DFT results

With harmonic transition-state theory on optB88-vdW//rev-vdW-DF2, we obtain for scission of surface-bound Al(CH3)Cl2 into surface-bound AlCl2 and CH3 on Rh(100) (remark: the same calculation in rev-vdW-DF2 missed its lab check on barriers; the saddle is mainly another motion than the bond's breaking) a decadic logarithm of the forward rate coefficient in s⁻¹ at 200 °C of 11.1, a decadic logarithm of the forward rate coefficient in s⁻¹ at 300 °C of 11.3, a decadic logarithm of the forward rate coefficient in s⁻¹ at 400 °C of 11.4, a log10 of the reverse rate constant in s⁻¹ at 300 °C, per site at unit coverages of 10.0 and a log10 of the reactive sticking coefficient at 300 °C of 0.0.
Calculations on an added Au atom in CoSi2 (Fm-3m) (having taken the site of one Co, which it pushed off) with r2SCAN yield a partial charge on gold from Bader analysis of -1.69 e, a local magnetic moment on Au of 0 μB, a relaxation volume ΔV_rel of 14.8 Å^3, a minimum Au-Si distance of 2.50 Å and a minimum Au-Co distance of 2.66 Å.
Calculations on HfO2 in the tetragonal P42/nmc structure with 3.12% N and 3.12% H on the anion sublattice (supercell of Hf32O60N2H2, σij = 0 for all components) with LDA (remark: the same calculation in r2SCAN+rVV10 missed its lab check) yield an energy relative to the polar o-phase (Pca2_1) of 59.5 meV per formula unit.
With HSE06, we obtain for Sc on Hf's site in HfO2 (P42/nmc) (remark: less sure for a partly filled d or f shell; the host's gap may be too narrow; not checked against measurements) an E(+/-) - E_VBM of 1.56 eV and an E_CBM - E(+/-) of 4.78 eV.
With rev-vdW-DF2, we obtain for the dissociation of adsorbed (CH3)3CNH2 into adsorbed CH3C(CH2)(CH3)NH2 and H on Mo(110) with 1.7 preadsorbed ethylbenzene molecules per nm² (1.75 nm² cell, PhEt: ethylbenzene) (remark: this method missed its lab check on clean surfaces' barriers; the layer rearranges into a higher form than its reference, and a lower one may exist; the search may have missed a lower arrangement of the layer) a reaction barrier measured from the adsorbed reactant of 0.87 eV.
Calculations on a single Ge adatom on clean TiC(100) with transition-state theory on r2SCAN+rVV10 (remark: this method missed its lab check on barriers; only a scale, as the barrier is under 3 kT) yield a k_hop per path along the easiest direction (T = 400 °C) of 1.3e+11 s⁻¹.
With PBEsol on HSE06 geometries, we obtain for a Si dangling bond (backed by two Si and one O) (charge 0; spin moment 1 μB; 0.6 Å into the Si from the Si/SiO2 interface at the channel's upper face; nearest its centre are Si at 0.0 Å, O at 1.7 Å and Si at 2.3 Å) in a stack of HfO2/SiO2 gate stack on Si(001) (remark: atoms' shifts narrowly missed their lab check; one small model of the interface) a defect-induced initial-state ΔEB(Si 2p) for one atom at a distance of 4.0 Å from the defect center of 0.01 eV.
Calculations on MoCl4(ads) on Mo3Si(110) with Si termination and a precoverage of 8.9 Si/nm² (surface cell area 1.35 nm²) with r2SCAN+rVV10//rev-vdW-DF2 (remark: the same calculation in rev-vdW-DF2 missed its lab check on clean surfaces; it may split as it lands) yield a shift in adsorption energy vs. the clean surface (positive if weaker) of 0.71 eV.
Calculations on the band of the rock of CH3 bonded to C (mixed with the C-C stretch of CH3 bonded to C; the 3rd highest in wavenumber of 3 such; 2 modes per cell) at the reacting site before the step O-H* + O-SiH2(NHtBu)* → (O)2SiH2* + tBuNH2 (earlier: SiH2(NHtBu)2 binds at O-H and loses NHtBu as tBuNH2) on amorphous InGaZnO4 with 6.9 OH/nm² (cell area 1.2 nm²) with r2SCAN+rVV10 (remark: such values missed their lab check in r2SCAN+rVV10; one small patch, and a learned potential made the glass) yield an intensity-weighted mean harmonic frequency of 940 cm-1 and an ω_harm (D in place of H) of 753 cm-1.
With HSE06-D3(BJ)//r2SCAN+rVV10, we obtain for the reaction Mn(SCH3)* + Cl* + CH3SH(g) → Mn(SCH3)2* + HCl(g) at a top Mn atom (originally bonded to 5 Cl) on (10-14)-oriented MnCl2 surface (1.58 nm² surface cell) (remark: not checked against measurements) a ligand uptake energy (negative = exothermic) of 0.37 eV.
With ωB97M-V with measured sublimation enthalpies and rev-vdW-DF2's formation energy of the solid, we obtain for the reaction 2 Ni(CH2CHCH2)Cp(g) + 31 Al(CH3)2Cl(g) → Ni2Al3(s) + 25/2 AlCp(g) + 31/2 Al(CH3)Cl2(g) + 97/2 H2(g) (remark: this method missed its lab check) a reaction enthalpy at 298 K of 30.42 eV.
With r2SCAN ΔSCF on HSE06 geometries, we obtain for an O atom (bonded to 1 Si at 1.66 Å and 1 P at 1.66 Å with an angle of 151°; bonded to the added P; 0.1 Å into the Si0.5Ge0.5 from the Si0.5Ge0.5/SiO2 interface at the channel's upper face) at a Si dangling bond (backed by one Ge, one O and one Si) with P in place of the Si (charge 0; 0.5 Å into the Si0.5Ge0.5 from the Si0.5Ge0.5/SiO2 interface at the channel's upper face) in a stack of HfO2/SiO2 on Si0.5Ge0.5(001) strained to Si (remark: atoms' shifts narrowly missed their lab check; one small model of the interface; the alloy is an ordered stand-in; includes this model's interface dipole) an O 1s core-electron binding energy (CEBE) minus its mean inside the amorphous SiO2 on the channel's top face without the defect of -0.90 eV.
Calculations on a self-supporting film (orientation (001), thickness 2.95 nm) of tetragonal NbAs (niobium arsenide) (I4_1md) (20 atomic planes, different top and bottom terminations (top: Nb), ordered array of 8.3 O adatoms per nm² on the upper surface) with RPBE on rescaled r2SCAN geometries (remark: not checked against measurements) yield an energy of adsorption per oxygen atom from 1/2 O2, negative when bound, neglecting zero-point vibrations of -3.70 eV.
Calculations on an O atom (neighbours Ga at 1.85 Å (which has 4 O), Ga at 1.90 Å (5 O), In at 2.12 Å (6 O); 3.77 Å from the defect) at an O vacancy (charge +2; the missing O was bonded to 2 Ga and 1 Zn; nearest metals Zn at 2.0 Å, Ga at 2.4 Å, Ga at 3.0 Å, Zn at 3.5 Å and In at 3.6 Å) in amorphous oxide with a metal composition of In:Ga:Zn = 1:4:1 with r2SCAN (remark: not checked against measurements; a learned potential made the glass; without the cell's charged background, about 0.2 eV higher per unit of positive charge; with the core hole its sign may differ) yield a ΔEB(O 1s, initial state) with respect to the pristine-film O average of -0.47 eV and an initial-state O 1s core-level binding energy shift relative to the same atom in the defect-free structure of -1.10 eV.
Calculations on the band of the antisymmetric N-H stretch of weakly hydrogen-bonded NH2 bonded to Hf and Si (one mode per cell) at the reacting site after the step N-Hf(NH2)(NEtMe)2* + NH3 → N-Hf(NH2)2(NEtMe)* + HNEtMe (earlier: Hf(NEtMe)4 binds at N-H and loses NEtMe as HNEtMe, then NH3 replaces the grafted group's NEtMe with NH2, releasing HNEtMe) on β-Si3N4(0001) with 6.0 NH2 and 6.0 NH per nm² (1.5 nm² cell) with rev-vdW-DF2 (remark: the product may have lower forms) yield an average length of the bonds undergoing the stretching vibration of 1.026 Å.
Calculations on the band of the bend of OH bonded to Si (mixed with the motion of the slab's own bonds; the higher in wavenumber of 2 such; one mode per cell) at the reacting site before the step O-H* + SiH2I2 → O-SiH2I* + HI on amorphous SiO2 with 4.1 OH/nm² (cell area 1.5 nm²) with r2SCAN+rVV10 (remark: not checked against measurements; one small patch, and a learned potential made the glass; less sure, as it couples to atoms that were held) yield an IR intensity per cell from the dynamic dipole normal to the surface of 79 km/mol.
Calculations on a shorted capacitor of polar (Pca21) HfO2 (001) between Mo(110) electrodes (8 cation planes thick, bcc Mo strained to fit the film, abrupt single-domain model, polarization counted from cubic fluorite, with 1 O added for each outermost cation at its top interface, polarized toward the top interface) with PBEsol on r2SCAN+rVV10 geometries (remark: not checked against measurements; an energy is sensitive to the k-mesh; includes any change in the interface's reconstruction) yield a ΔE vs. stoichiometric interface (ref. O2, 0 K, no correction) of -4.02 eV per O added.
With HSE06 on r2SCAN geometries, we obtain for a Ga atom (bonded to 4 O at 1.83 to 1.87 Å) (the lower in coupling of 2 such) in amorphous In-Ga-Zn oxide (In:Ga:Zn = 2:1:3) (defect-free, quenched sample 4) (remark: such values missed their lab check; a learned potential made the glass) a ⁷¹Ga C_Q of 5.4 MHz.
Calculations on an O atom (bonded to 2 Ga and 1 Zn; 2.87 Å from the defect) at an O vacancy (charge +2; the missing O was bonded to 1 Ga and 2 Zn; nearest metals Zn at 2.2 Å, Zn at 2.3 Å, Ga at 2.7 Å, Ga at 3.1 Å and Zn at 3.3 Å) in amorphous Ga-Zn oxide (Ga:Zn = 1:5) with r2SCAN (remark: such values missed their lab check; a learned potential made the glass; includes a lasting rearrangement of the glass) yield a ¹⁷O quadrupole coupling constant (C_Q) of 4.79 MHz and a quadrupole asymmetry parameter η of 0.61.
With HSE06, we obtain for Mn on Al's site in wurtzite AlN (P63mc) (charge +2, spin 1, about C3v symmetry, nucleus: N with 4 Al at 1.87 to 1.90 Å, 3.66 Å from the atom with the most spin, mean of 6 alike) a ¹⁴N isotropic hyperfine coupling constant of 0.40 MHz, a nitrogen-14 anisotropic hyperfine parameter (A∥ − a)/2 of 0.14 MHz, a ¹⁴N nuclear quadrupole coupling constant of 0.08 MHz, a site spin magnetisation (Voronoi-cell integration) of 0.003 electrons and a Np↑ − Np↓ in the atom's PAW sphere of 0.002 electrons.
With r2SCAN, we obtain for a Ga atom (bonded to 4 O; 3.68 Å from the defect) at interstitial H (charge -1; as H on metal; nearest metals Zn at 1.7 Å, Zn at 1.7 Å, Ga at 2.6 Å, Ga at 3.0 Å and Zn at 3.4 Å) in amorphous Ga-Zn oxide (Ga:Zn = 1:1) (remark: not checked against measurements; a learned potential made the glass; the structure isn't a minimum in HSE06; usually not the lowest form at this charge; without the cell's charged background, about 0.2 eV higher per unit of positive charge; with the core hole its sign may differ) a ΔEB(Ga 1s, initial state) with respect to the pristine-film Ga average of -0.04 eV and an initial-state Ga 1s core-level binding energy shift relative to the same atom in the defect-free structure of -0.15 eV.
Calculations on an In atom (bonded to 6 O; 3.75 Å from the defect) at an O vacancy (charge +2; the missing O was bonded to 3 In and 1 Zn; nearest metals In at 2.0 Å, Zn at 2.2 Å, In at 2.2 Å, In at 2.9 Å and Zn at 3.1 Å) in amorphous oxide with a metal composition of In:Ga:Zn = 10:1:1 with r2SCAN (remark: not checked against measurements; a learned potential made the glass; includes a lasting rearrangement of the glass; without the cell's charged background, about 0.2 eV higher per unit of positive charge; with the core hole its sign may differ) yield a ΔEB(In 1s, initial state) with respect to the pristine-film In average of 0.07 eV and an initial-state In 1s core-level binding energy shift relative to the same atom in the defect-free structure of 0.11 eV.
With r2SCAN+rVV10, we obtain for Zr_Pt in free-standing monolayer 1T-PtSe2 (remark: not checked against measurements) a formation energy when neutral (from hcp Zr and fcc Pt) of -2.85 eV.
With HSE06 on r2SCAN+rVV10 geometries, we obtain for polar orthorhombic (Pca21) Hf0.25Zr0.75O2 with Al on 6.25% of the cation sites and compensating vacancies on 1.56% of the O sites (stress-free, one quasi-random Zr23Hf7Al2O63 cell, uniform polarization reversal through the tetragonal structure) a theoretical energy gap (at the transition state) of 5.2 eV.